Calculated properties

* W₃ReC₄ [P-6m2, No. 187], partner: Ni(001): r2SCAN adhesion work on the Ni(001) surface (r2SCAN meta-GGA) 4.71 J m-2